Calculated properties

rhombohedral Cs2WBr3I3 (space group #160)
functional: SevenNet-l3i5 (machine-learned potential)
compression modulus: 9 GPa

orthorhombic Nb7MoN8 (space group #25)
functional: PET-OMat-S (machine-learned potential)
compression modulus: 326 GPa

rhombohedral ScIn2GaO6 (space group #146)
functional: DFT-LDA
compression modulus: 195 GPa

cubic MoNiSi (space group #216), constrained to the NbNiSi lattice
functional: DFT (PBEsol)
compression modulus: 165 GPa

monoclinic ZrGeSi2O8 (space group #5)
functional: MACE-MPA-0+D3(BJ) (machine-learned potential)
compression modulus: 12 GPa

orthorhombic Pt3Cd3Zn2 (space group #25)
functional: PET-OMAD-S (machine-learned potential)
compression modulus: 150 GPa

NiAg3 (space group Pm-3m)
functional: DFT (PBEsol)
compression modulus: 137 GPa

Zr2NbRu3Si3 (space group Amm2)
functional: PET-OMat-S (machine-learned potential)
compression modulus: 192 GPa

hexagonal SrGa2P2 (space group #194), constrained to the CaGa2P2 lattice
functional: PET-OMAD-S (machine-learned potential)
compression modulus: 80 GPa

hexagonal HfO2 (space group #186)
functional: PBE+D3(BJ)
compression modulus: 76 GPa
expt.: HfO2 (PbCl2 type, Pnma): bulk modulus = 340 GPa

hexagonal CaAgAs (space group #194)
functional: PBE+D3(BJ)
compression modulus: 60 GPa

tetragonal Ni8In2Se (space group #123)
functional: PET-OMat-S (machine-learned potential)
compression modulus: 148 GPa